Computed values

With harmonic transition-state theory on RPBE//rev-vdW-DF2, we obtain for the splitting of surface-bound CH$_{3}$NH$_{2}$ into surface-bound CH$_{3}$NH and one hydrogen adatom on the silicon/titanium-terminated (131) face of C54 TiSi$_{2}$ (a-axis shortest, c-axis longest) a log10 of the forward rate constant in s⁻¹ at 200 °C of 3.5, a log10 of the forward rate constant in s⁻¹ at 300 °C of 5.1, a log10 of the forward rate constant in s⁻¹ at 400 °C of 6.3, a common logarithm of the rate constant of the back reaction in s⁻¹ per site, at 300 °C and unit coverages of 7.6 and a log10 of the reaction probability per gas-surface collision at 300 °C of -2.6.
Calculations on the reaction Si(CH3)(OC(CH3)(CHC(CH3)(O)))* → acac* + SiCH3* on Ru(0001) (acac: acetylacetonate) with harmonic transition-state theory on rev-vdW-DF2 (remark: this method missed its lab check on barriers) yield a log10 of the forward rate constant in s⁻¹ at 200 °C of 8.3, a log10 of the forward rate constant in s⁻¹ at 300 °C of 9.2, a log10 of the forward rate constant in s⁻¹ at 400 °C of 9.9 and a common logarithm of the rate constant of the back reaction in s⁻¹ per site, at 300 °C and unit coverages of 8.2.
With harmonic transition-state theory on rev-vdW-DF2, we obtain for the reaction TiCpCl3* + H* → TiCpCl2* + HCl* on Al-terminated Al3Ti(110) (remark: this method missed its lab check on barriers; only an estimate, as no saddle converged) a log10 of the forward rate constant in s⁻¹ at 200 °C, per site at unit coverages of 4.2, a log10 of the forward rate constant in s⁻¹ at 300 °C, per site at unit coverages of 5.7, a log10 of the forward rate constant in s⁻¹ at 400 °C, per site at unit coverages of 6.7 and a common logarithm of the rate constant of the back reaction in s⁻¹ per site, at 300 °C and unit coverages of 8.9.
With harmonic transition-state theory on optB88-vdW//rev-vdW-DF2, we obtain for SiI$_{2}$OH* dissociation to SiI$_{2}$* + OH* on Si-terminated WSi$_{2}$(112) (tetragonal phase) (remark: the same calculation in rev-vdW-DF2 missed its lab check on barriers; no saddle, as the path falls straight to the products) a log10 of the forward rate constant in s⁻¹ at 200 °C of 12.5, a log10 of the forward rate constant in s⁻¹ at 300 °C of 12.5 and a log10 of the forward rate constant in s⁻¹ at 400 °C of 12.5.
With harmonic transition-state theory on optB88-vdW//rev-vdW-DF2, we obtain for SiH$_{2}$OC(CH$_{3}$)(CHC(CH$_{3}$)(O))* → acac* + SiH$_{2}$* on Co/Si-terminated CoSi(100) (acac: acetylacetonate) (remark: the same calculation in rev-vdW-DF2 missed its lab check on barriers; further bonds break past the saddle) a log10 of the forward rate constant in s⁻¹ at 200 °C of 0.9, a log10 of the forward rate constant in s⁻¹ at 300 °C of 3.1, a log10 of the forward rate constant in s⁻¹ at 400 °C of 4.6 and a common logarithm of the rate constant of the back reaction in s⁻¹ per site, at 300 °C and unit coverages of 7.3.
With harmonic transition-state theory on RPBE//rev-vdW-DF2, we obtain for the reaction AlH2(N(CH3)3)* → AlH2* + N(CH3)3* on Al-terminated θ-CuAl2(001) a log10 of the forward rate constant in s⁻¹ at 200 °C of 5.6, a log10 of the forward rate constant in s⁻¹ at 300 °C of 7.0, a log10 of the forward rate constant in s⁻¹ at 400 °C of 8.0 and a common logarithm of the rate constant of the back reaction in s⁻¹ per site, at 300 °C and unit coverages of 9.1.
Calculations on CF$_{3}$C(O)CC(O)CF$_{2}$O* dissociation to CF$_{3}$C(O)CC(O)CFO* + F* at the (111) surface of copper with harmonic transition-state theory on RPBE//rev-vdW-DF2 yield a log10 of the forward rate constant in s⁻¹ at 200 °C of 8.7, a log10 of the forward rate constant in s⁻¹ at 300 °C of 9.4, a log10 of the forward rate constant in s⁻¹ at 400 °C of 9.9 and a common logarithm of the rate constant of the back reaction in s⁻¹ per site, at 300 °C and unit coverages of 2.8.
With harmonic transition-state theory on r2SCAN+rVV10//rev-vdW-DF2, we obtain for the reaction SiH2N(CH3)2* → N(CH3)2* + SiH2* on Si-terminated ZrSi2(021) (axes c < a < b) (remark: the same calculation in rev-vdW-DF2 missed its lab check on barriers) a log10 of the forward rate constant in s⁻¹ at 200 °C of 6.2, a log10 of the forward rate constant in s⁻¹ at 300 °C of 7.1, a log10 of the forward rate constant in s⁻¹ at 400 °C of 7.8 and a common logarithm of the rate constant of the back reaction in s⁻¹ per site, at 300 °C and unit coverages of 2.2.
Calculations on the reaction CH2CHCHN(CH2)CH2* → CH2NCH2* + CH2CHCH* on Si-terminated NiSi2(111) with harmonic transition-state theory on RPBE//rev-vdW-DF2 yield a log10 of the forward rate constant in s⁻¹ at 200 °C of 0.6, a log10 of the forward rate constant in s⁻¹ at 300 °C of 2.9, a log10 of the forward rate constant in s⁻¹ at 400 °C of 4.5 and a common logarithm of the rate constant of the back reaction in s⁻¹ per site, at 300 °C and unit coverages of 1.0.
With harmonic transition-state theory on optB88-vdW//rev-vdW-DF2, we obtain for the reaction SiHCl2* → SiHCl* + Cl* on Mo(321) (remark: the same calculation in rev-vdW-DF2 missed its lab check on barriers) a log10 of the forward rate constant in s⁻¹ at 200 °C of 12.3, a log10 of the forward rate constant in s⁻¹ at 300 °C of 12.4, a log10 of the forward rate constant in s⁻¹ at 400 °C of 12.4 and a common logarithm of the rate constant of the back reaction in s⁻¹ per site, at 300 °C and unit coverages of 2.5.
With harmonic transition-state theory on rev-vdW-DF2, we obtain for the reaction IrO(Cp)* → IrO* + (Cp)* on Ir(111) (remark: this method missed its lab check on barriers) a log10 of the forward rate constant in s⁻¹ at 200 °C of 7.6, a log10 of the forward rate constant in s⁻¹ at 300 °C of 8.5, a log10 of the forward rate constant in s⁻¹ at 400 °C of 9.2 and a common logarithm of the rate constant of the back reaction in s⁻¹ per site, at 300 °C and unit coverages of 3.0.
With harmonic transition-state theory on rev-vdW-DF2, we obtain for dissociation of adsorbed SiFI into SiI* and F* on Si-terminated CoSi$_{2}$(111) (remark: this method missed its lab check on barriers) a log10 of the forward rate constant in s⁻¹ at 200 °C of 3.9, a log10 of the forward rate constant in s⁻¹ at 300 °C of 5.4, a log10 of the forward rate constant in s⁻¹ at 400 °C of 6.5 and a common logarithm of the rate constant of the back reaction in s⁻¹ per site, at 300 °C and unit coverages of 6.6.
With harmonic transition-state theory on rev-vdW-DF2, we obtain for the reaction Ta(N(CH3)2)5(NH2)* → Ta(N(CH3)2)4(NH2)* + N(CH3)2* on N-terminated ε-TaN(10-11) (remark: this method missed its lab check on barriers) a log10 of the forward rate constant in s⁻¹ at 200 °C of 10.2, a log10 of the forward rate constant in s⁻¹ at 300 °C of 10.7, a log10 of the forward rate constant in s⁻¹ at 400 °C of 11.0 and a common logarithm of the rate constant of the back reaction in s⁻¹ per site, at 300 °C and unit coverages of -13.9.
Calculations on the reaction Mo(Cp)* → Mo* + (Cp)* on Si-terminated Mo3Si(110) with harmonic transition-state theory on optB88-vdW//rev-vdW-DF2 (remark: the same calculation in rev-vdW-DF2 missed its lab check on barriers) yield a log10 of the forward rate constant in s⁻¹ at 200 °C of -12.9, a log10 of the forward rate constant in s⁻¹ at 300 °C of -8.4, a log10 of the forward rate constant in s⁻¹ at 400 °C of -5.2 and a common logarithm of the rate constant of the back reaction in s⁻¹ per site, at 300 °C and unit coverages of 9.5.
With harmonic transition-state theory on optB88-vdW//rev-vdW-DF2, we obtain for the reaction Hf(Cp)* → Hf(cyclo[CCHCHCHCH])* + H* on Si-terminated HfSi(210) (axes b < c < a) (remark: the same calculation in rev-vdW-DF2 missed its lab check on barriers) a log10 of the forward rate constant in s⁻¹ at 200 °C of 3.3, a log10 of the forward rate constant in s⁻¹ at 300 °C of 4.9, a log10 of the forward rate constant in s⁻¹ at 400 °C of 6.0 and a common logarithm of the rate constant of the back reaction in s⁻¹ per site, at 300 °C and unit coverages of 8.1.
Calculations on the reaction AlH(CH$_{3}$)$_{2}$F* + IrF$_{5}$* → Al(CH$_{3}$)$_{2}$F* + IrHF$_{5}$* on the Al/Ir-terminated IrAl(110) surface with harmonic transition-state theory on r2SCAN+rVV10//rev-vdW-DF2 (remark: the same calculation in rev-vdW-DF2 missed its lab check on barriers; a bond is so stretched that an adsorbate may be little more than its pieces; only an estimate, as no saddle converged) yield a log10 of the forward rate constant in s⁻¹ at 200 °C, per site at unit coverages of 2.1, a log10 of the forward rate constant in s⁻¹ at 300 °C, per site at unit coverages of 4.0 and a log10 of the forward rate constant in s⁻¹ at 400 °C, per site at unit coverages of 5.4.
With harmonic transition-state theory on optB88-vdW//rev-vdW-DF2, we obtain for the reaction CH3C(CH3)OH* → CH3C(CH3)O* + H* on W(110) (remark: the same calculation in rev-vdW-DF2 missed its lab check on barriers) a log10 of the forward rate constant in s⁻¹ at 200 °C of 8.1, a log10 of the forward rate constant in s⁻¹ at 300 °C of 9.0, a log10 of the forward rate constant in s⁻¹ at 400 °C of 9.6 and a common logarithm of the rate constant of the back reaction in s⁻¹ per site, at 300 °C and unit coverages of -3.7.
With harmonic transition-state theory on r2SCAN+rVV10//rev-vdW-DF2, we obtain for the reaction SiI* + H* → HI* + Si* on Si-terminated tetragonal MoSi2(112) precovered with 7.3 Si per nm² (surface cell area 1.24 nm²) (remark: the same calculation in rev-vdW-DF2 missed its lab check on clean surfaces' barriers; the surface itself rearranges; the layer rearranges into a lower form than its reference; an adsorbed state may be short-lived; the search may have missed a lower arrangement of the layer; only an estimate, as no saddle converged) a log10 of the forward rate constant in s⁻¹ at 200 °C, per site at unit coverages of -13.4, a log10 of the forward rate constant in s⁻¹ at 300 °C, per site at unit coverages of -9.0 and a log10 of the forward rate constant in s⁻¹ at 400 °C, per site at unit coverages of -5.9.
Calculations on the reaction H2* → 2 H* on Ni-terminated δ-Ni2Si(100) (axes b < a < c) with harmonic transition-state theory on RPBE//rev-vdW-DF2 yield a log10 of the forward rate constant in s⁻¹ at 200 °C of 8.9, a log10 of the forward rate constant in s⁻¹ at 300 °C of 9.7, a log10 of the forward rate constant in s⁻¹ at 400 °C of 10.2, a common logarithm of the rate constant of the back reaction in s⁻¹ per site, at 300 °C and unit coverages of 9.6 and a log10 of the reaction probability per gas-surface collision at 300 °C of -2.1.
With harmonic transition-state theory on RPBE//rev-vdW-DF2, we obtain for the reaction cyclo[CH(SiI2)CHCHCHCH]* → cyclo[CH(SiI)CHCHCHCH]* + I* on Si-terminated MnP-type RhSi(011) (axes b < a < c) a log10 of the forward rate constant in s⁻¹ at 200 °C of 11.8, a log10 of the forward rate constant in s⁻¹ at 300 °C of 11.9, a log10 of the forward rate constant in s⁻¹ at 400 °C of 12.0 and a common logarithm of the rate constant of the back reaction in s⁻¹ per site, at 300 °C and unit coverages of 12.6.
With harmonic transition-state theory on RPBE//rev-vdW-DF2, we obtain for the reaction SiH* → H* + Si* on Si-terminated NbSi2(10-12) a log10 of the forward rate constant in s⁻¹ at 200 °C of 5.9, a log10 of the forward rate constant in s⁻¹ at 300 °C of 7.2, a log10 of the forward rate constant in s⁻¹ at 400 °C of 8.2 and a common logarithm of the rate constant of the back reaction in s⁻¹ per site, at 300 °C and unit coverages of 7.4.
Calculations on SiHF$_{3}$(ads) → SiHF$_{2}$(ads) + F(ads) on NiSi(010) (Ni/Si termination, b < a < c) with harmonic transition-state theory on rev-vdW-DF2 (remark: this method missed its lab check on barriers; the saddle has no imaginary mode on a rigid slab) yield a log10 of the forward rate constant in s⁻¹ at 200 °C of 10.1, a log10 of the forward rate constant in s⁻¹ at 300 °C of 10.4, a log10 of the forward rate constant in s⁻¹ at 400 °C of 10.7, a common logarithm of the rate constant of the back reaction in s⁻¹ per site, at 300 °C and unit coverages of 5.6 and a log10 of the reaction probability per gas-surface collision at 300 °C of -2.3.
Calculations on the step H$_{2}$O* + Cl* → HCl* + OH* on Rh(111) with a preadsorbed Cl coverage of 6.0 nm⁻² (surface cell area 1.01 nm²) with harmonic transition-state theory on optB88-vdW//rev-vdW-DF2 (remark: the same calculation in rev-vdW-DF2 missed its lab check on clean surfaces' barriers; the barrier may be too high, as the path starts above the reactants' lowest state) yield a log10 of the forward rate constant in s⁻¹ at 200 °C, per site at unit coverages of -0.8, a log10 of the forward rate constant in s⁻¹ at 300 °C, per site at unit coverages of 1.7, a log10 of the forward rate constant in s⁻¹ at 400 °C, per site at unit coverages of 3.4 and a common logarithm of the rate constant of the back reaction in s⁻¹ per site, at 300 °C and unit coverages of 11.8.
Calculations on the reaction CH3CH2C(O)CHCHCHCH* → CH3CH2C(O)CCHCHCH* + H* on Co(0001) with harmonic transition-state theory on RPBE//rev-vdW-DF2 yield a log10 of the forward rate constant in s⁻¹ at 200 °C of 7.3, a log10 of the forward rate constant in s⁻¹ at 300 °C of 8.4, a log10 of the forward rate constant in s⁻¹ at 400 °C of 9.1 and a common logarithm of the rate constant of the back reaction in s⁻¹ per site, at 300 °C and unit coverages of 7.1.